Calculated properties

[HSE06] monoclinic ZrO₂ (space group P2₁/c, no. 14), Rh_{Zr} center, in its lowest form at each charge (remark: not checked against measurements): thermodynamic transition level ε(-1/-3) relative to the valence band maximum at a hydrostatic volumetric strain of -1.5% = 4.125 eV, thermodynamic transition level ε(-1/-3) relative to the valence band maximum at a hydrostatic volumetric strain of +1.5% = 3.983 eV, (-1/-3) charge transition level above the VBM at -2% biaxial strain in the (001) plane = 4.439 eV, (-1/-3) charge transition level above the VBM at +2% biaxial strain in the (001) plane = 3.754 eV, defect level E(-1/-3) − Ev, uniaxially stressed along [100] to -1% strain = 4.099 eV, defect level E(-1/-3) − Ev, uniaxially stressed along [100] to +1% strain = 4.001 eV
[harmonic transition-state theory on optB88-vdW//rev-vdW-DF2] transformation of surface-bound Mo(NH)F into surface-bound Mo(HF)N on the Mo/N-terminated (001) facet of β-phase Mo₂N (remark: the same calculation in rev-vdW-DF2 missed its lab check on barriers; the barrier may be far too high, as the path may not begin at the reactant's lowest pose): log10 of the forward rate coefficient in s⁻¹ at 200 °C = -11.8, log10 of the forward rate coefficient in s⁻¹ at 300 °C = -7.4, log10 of the forward rate coefficient in s⁻¹ at 400 °C = -4.3, log10(k_rev/s⁻¹) at 300 °C = 9.4
[HSE06] N dopant at the O site of amorphous In-Ga-O with cation ratio In:Ga = 2:1, at an O site originally bonded to Ga at 1.81 Å, In at 2.14 Å, In at 2.28 Å (remark: a learned potential made the glass; not checked against measurements, and a related check on crystals missed; the RPA puts such levels lower in energy; one site in one model): (+1/−1) CTL below the CBM = 0.65 eV
[ωB97M-V/SMD//B3LYP-D4] the second transition state in the aqueous oxidation of the Si-H bond of Si(OH)3-H by HO2⁻, 3 further explicit waters, etchant at 1 mol/L, multistep oxidation; at this point: H-O forms, Si-H breaks, O-O breaks and H transfer (remark: probably too high, as this functional overestimates saddles with a long O-O bond): Si-H WBO (bond to leaving group) = 0.50, charge of the central Si in Knizia's intrinsic atomic orbital scheme = 1.73 e, IAO partial charge of the leaving hydrogen atom = -0.20 e
[PBEsol ΔSCF on r2SCAN+rVV10 geometries] α-cristobalite SiO2(101) with 4.9 single silanols per nm², C atom (in C12H15HfO; bonded to 3 H and C; one of 2 alike) of the adsorbed product of the step O-Hf(MeCp)2(OMe)* + H2O → O-Hf(MeCp)2(OH)* + MeOH (earlier: Hf(MeCp)2Me(OMe) binds at O-H and loses Me as CH4), coverage 0.61 per nm² (remark: not checked against measurements; the product may have lower forms): core-level C 1s binding-energy shift (relative to C bonded to 3 H and C in gaseous Hf(MeCp)2Me(OMe)) = 0.19 eV
[CCSD(T)//ωB97X-D3(BJ)] reaction TiF₂(g) + e⁻ → TiF⁺(g) + F⁻(g) + e⁻ (remark: not checked against measurements): 0 K thermochemical limit for the reaction = 10.16 eV
[r2SCAN+rVV10] amorphous Al₂O₃ with 7.2 OH/nm², reaction O-H* + Ru(EtCp)2 → O-Ru(EtCp)* + EtCpH (Ru(EtCp)2 = bis(ethylcyclopentadienyl)ruthenium) at a full inhibitor layer of butylphosphonic acid (bound by BuPO3H2 + OH* → PC4H10O3* + H2O; 5.4 per nm²), 1.11 nm² cell (remark: not checked against measurements; from a constrained structure, not a true saddle; one patch of a glass that a learned potential made; the reference layer relaxed to a lower form; the slab has a lower form): ETS − E(separated reactants) = 11.57 eV, activation barrier relative to the adsorbed state = 12.30 eV, transition-state destabilization by the inhibitor (positive if raised), inhibited minus uninhibited surface at their respective best sites = 10.70 eV
[r²SCAN] wurtzite AlN containing 33.3 at.% scandium relative to total cations, stress-free, one quasi-random Al32Sc16N48 cell (remark: the same calculation in r2SCAN+rVV10 missed its lab check): εxx^∞ (x ⊥ c) = 4.95, ion-clamped dielectric constant parallel to c = 5.19